{"formula": "Mg-Ge co-doped wurtzite GaN with 16.7% Mg and 16.7% Ge on the cation sites", "case": "stress-free, one quasi-random Ga32Mg8Ge8N48 cell", "xc": "LDA", "remark": "not checked against measurements", "a [Å]": 3.174, "cell length c [Å]": 5.150}
{"formula": "wurtzite Zn0.67Mg0.33O containing 8.33 at.% calcium relative to total cations", "case": "stress-free, one quasi-random Zn28Mg16Ca4O48 cell", "xc": "LDA", "remark": "not checked against measurements", "a [Å]": 3.253, "cell length c [Å]": 5.118}
{"formula": "perovskite PbTiO3", "case": "(001) film at -1% biaxial strain, space group Cm, pseudocubic axes a ≤ b", "xc": "PBEsol", "remark": "not checked against measurements; functionals give different space groups", "lattice constant a [Å]": 3.951, "unit cell parameter b [Å]": 3.951, "unit-cell dimension c [Å]": 3.962, "V/Z [Å^3]": 61.84, "average bond angle at the anions bridging octahedra [deg]": 167.8, "maximum lattice angle deviation from 90° [deg]": 0.6}
{"formula": "wurtzite Ga0.75Sc0.25N containing 8.33 at.% aluminum relative to total cations", "case": "stress-free, one quasi-random Ga32Sc12Al4N48 cell", "xc": "LDA", "a [Å]": 3.235, "cell length c [Å]": 5.127}
{"formula": "CaHfO3 in its perovskite form", "case": "(110) film at +2% biaxial strain, space group Pnma, pseudocubic axes a ≤ b", "xc": "LDA", "remark": "not checked against measurements", "lattice constant a [Å]": 3.929, "unit cell parameter b [Å]": 3.929, "unit-cell dimension c [Å]": 4.016, "V/Z [Å^3]": 61.94, "average bond angle at the anions bridging octahedra [deg]": 145.3, "maximum lattice angle deviation from 90° [deg]": 2.6}
{"formula": "cation-codoped polar orthorhombic HfO2 containing Gd (6.25% of cation sites) and Nb (6.25% of cation sites)", "case": "stress-free, one quasi-random Hf28Gd2Nb2O64 cell", "xc": "r2SCAN", "remark": "not checked against measurements", "a [Å]": 5.262, "b-axis lattice parameter [Å]": 5.050, "cell length c [Å]": 5.077}
{"formula": "cubic Cu4Al", "sg": "P2_13, #198", "xc": "r2SCAN", "lattice constant a [Å]": 6.246}
{"formula": "Zn-Si co-doped wurtzite GaN with 4.17% Zn and 4.17% Si on the cation sites", "case": "stress-free, one quasi-random Ga44Zn2Si2N48 cell", "xc": "r2SCAN+rVV10", "remark": "not checked against measurements", "a [Å]": 3.169, "cell length c [Å]": 5.164}
{"formula": "polar orthorhombic HfO2 (space group 29) with cation-site Mg at 3.12% and compensating O vacancies on 1.56% of the O sublattice", "case": "(111) film at -2% biaxial strain, one quasi-random Hf31MgO63 cell", "xc": "PBEsol", "remark": "not checked against measurements", "a [Å]": 5.177, "b-axis lattice parameter [Å]": 4.988, "cell length c [Å]": 5.021}
{"formula": "wurtzite AlN containing 25 at.% scandium relative to total cations", "case": "stress-free, one quasi-random Al36Sc12N48 cell", "xc": "r2SCAN+rVV10", "a [Å]": 3.220, "cell length c [Å]": 4.997}
{"formula": "(Ca, F) co-doped anatase TiO2 (1 Ca_Ti + 2 F_O in 16 f.u.)", "case": "lowest arrangement found, stress-free, space group P-4m2, the ideal anatase cell's axes a ≤ b", "xc": "PBEsol", "remark": "not checked against measurements", "lattice constant a [Å]": 3.778, "unit cell parameter b [Å]": 3.778, "unit-cell dimension c [Å]": 9.884, "V/Z [Å^3]": 35.26}
{"formula": "KTaO3 in its perovskite form", "case": "(001) film at -1% biaxial strain, space group P4mm, pseudocubic axes a ≤ b", "xc": "r2SCAN+rVV10", "remark": "not checked against measurements", "lattice constant a [Å]": 3.942, "unit cell parameter b [Å]": 3.942, "unit-cell dimension c [Å]": 4.003, "V/Z [Å^3]": 62.21, "average bond angle at the anions bridging octahedra [deg]": 177.9}
{"formula": "Mg-W co-doped wurtzite AlN with 6.25% Mg and 2.08% W on the cation sites", "case": "stress-free, one quasi-random Al44Mg3WN48 cell", "xc": "LDA", "remark": "not checked against measurements", "a [Å]": 3.114, "cell length c [Å]": 4.953}
{"formula": "Mg-Ta co-doped wurtzite AlN with 25% Mg and 12.5% Ta on the cation sites", "case": "(0001) film at -2% biaxial strain, one quasi-random Al30Mg12Ta6N48 cell", "xc": "LDA", "remark": "not checked against measurements", "a [Å]": 3.137, "cell length c [Å]": 5.101}
{"formula": "polar orthorhombic HfO2 (space group 29) with cation-site Sr at 3.12% and compensating O vacancies on 1.56% of the O sublattice", "case": "(111) film at -3% biaxial strain, one quasi-random Hf31SrO63 cell", "xc": "PBEsol", "remark": "not checked against measurements", "a [Å]": 5.173, "b-axis lattice parameter [Å]": 4.971, "cell length c [Å]": 5.017}
{"formula": "h-BN-like AlN with 8.33% Gd substitution on the cation sublattice, layers constrained to be planar", "case": "clamped to the wurtzite phase's (0001) plane at +2% biaxial strain, one quasi-random Al44Gd4N48 cell", "xc": "LDA", "remark": "not checked against measurements", "a [Å]": 3.214, "cell length c [Å]": 4.384}
{"formula": "ZB GaN containing germanium dopants on 6.25% of cation sites and compensating cation vacancies at a site fraction of 2.08%", "case": "stress-free, one quasi-random Ga44Ge3N48 cell", "xc": "r2SCAN", "remark": "not checked against measurements", "a [Å]": 4.495}
{"formula": "wurtzite Al0.75Sc0.25N with Y on 8.33% of the cation sites", "case": "stress-free, one quasi-random Al32Sc12Y4N48 cell", "xc": "PBEsol", "remark": "not checked against measurements", "a [Å]": 3.290, "cell length c [Å]": 5.014}
{"formula": "SrTiO3 in its perovskite form", "case": "(001) film at +0.5% biaxial strain, space group Ima2, pseudocubic axes a ≤ b", "xc": "r2SCAN+rVV10", "remark": "not checked against measurements; its symmetry isn't settled", "lattice constant a [Å]": 3.917, "unit cell parameter b [Å]": 3.917, "unit-cell dimension c [Å]": 3.880, "V/Z [Å^3]": 59.53, "average bond angle at the anions bridging octahedra [deg]": 172.4}
{"formula": "h-BN-like GaN with 8.33% B substitution on the cation sublattice, layers constrained to be planar", "case": "stress-free, one quasi-random Ga44B4N48 cell", "xc": "r2SCAN", "remark": "not checked against measurements", "a [Å]": 3.208, "cell length c [Å]": 5.007}
{"formula": "SrTiO3 in its perovskite form", "case": "(110) film clamped to the lattice of SrRuO3, space group Cc, pseudocubic axes a ≤ b", "xc": "PBEsol", "remark": "not checked against measurements", "lattice constant a [Å]": 3.893, "unit cell parameter b [Å]": 3.893, "unit-cell dimension c [Å]": 3.900, "V/Z [Å^3]": 59.11, "average bond angle at the anions bridging octahedra [deg]": 170.2, "maximum lattice angle deviation from 90° [deg]": 0.2}
{"formula": "zinc blende AlN with Zn on 8.33% of the cation sites and Ti on 8.33% of the cation sites", "case": "stress-free, one quasi-random Al40Zn4Ti4N48 cell", "xc": "PBEsol", "remark": "not checked against measurements", "a [Å]": 4.408}
{"formula": "nonpolar layered hexagonal Al0.75Sc0.25N in which the layers are held flat, beryllium substitutes for 18.8% of the cations and 6.25% of the nitrogen sites are left empty to compensate", "case": "stress-free, one quasi-random Al27Sc12Be9N45 cell", "xc": "r2SCAN", "remark": "not checked against measurements", "a [Å]": 3.370, "cell length c [Å]": 4.243}
{"formula": "layered hexagonal (held flat) AlN with Zn on 12.5% of the cation sites and Zr on 12.5% of the cation sites", "case": "stress-free, one quasi-random Al36Zn6Zr6N48 cell", "xc": "r2SCAN+rVV10", "remark": "not checked against measurements", "a [Å]": 3.364, "cell length c [Å]": 4.314}